When Al₄NPAs₂ (Pmm2) is calculated with GAM, the atomic volume is 19 Å^3/atom.
We ran DFT-HSE06 on a neutral rhodium vacancy defect (site 5 of 5) in Rh₁₄CuAl intermetallic (P4/mmm) (32-atom simulation cell) and found that its density of states within about 0.4 eV of the Fermi energy is 0.846 states/eV per atom.
When Nb₈Mn intermetallic (I4/mmm) is calculated with r2SCAN+rVV10, the density of states within about 0.2 eV of the Fermi energy is 1.125 states/eV per atom.
When SrPd2GaSi (P4/nmm) is calculated with OFR2 (remark: doubtful: it includes the strain energy of another functional's geometry), the ΔHf is -0.7 eV per atom.
We ran rev-vdW-DF2 on lanthanum zinc silicide (LaZnSi) (P6̄m2) (remark: doubtful: it includes the strain energy of another functional's geometry) and found that its ΔHf is -0.7 eV per atom.
We ran HSEsol on the (110) face of MgZrIrAl intermetallic (F4̄3m) (slab thickness = 4.5 Å) (remark: doubtful: it includes the strain energy of another functional's geometry) and found that its γ_surf is 1.6 J m⁻².
We ran vdW-DF2 on nitrogen at the silicon position in SrSi2-type barium disilicide (6.25% N-doped) and found that its computed HOMO-LUMO gap is 0.000 eV.
When the (110) surface of SrLa5In4 (P4/mmm) (8.3 Å film) is calculated with DFT-HSE06, the computed energy band gap is 0.0 eV.
We ran DFT-r2SCAN on zinc at the aluminum position (site 4 of 6) in Al₃AsSb₂ (Pm) (1 of 12 replaced) and found that its a-axis lattice constant is 7.353 Å, its unit-cell parameter b is 4.235 Å, its lattice parameter c is 10.42 Å, its average distance from the dopant site to its 4 nearest neighbors is 2.568 Å and its volumetric strain based on volume per atom is -0.426 %.
When the (112̄0) face of zirconium indium nitride (Zr₂InN) (R3̄m) (slab thickness = 4.9 Å) is calculated with DFT-HSE06, the computed energy band gap is 0.0 eV.
We ran DFT-r2SCAN on the (001) face of NiCu intermetallic (C2/m) (slab thickness = 15.4 Å) (remark: doubtful) and found that its E_vac − EF is 4.3 eV.
When tin at the zirconium position in yttrium zirconium nitride (Y₃Zr₂N₄) (P3̄m1) (1 of 8 replaced) is calculated with DFT-PBEsol, the substitution energy E_sub is 5.9 eV.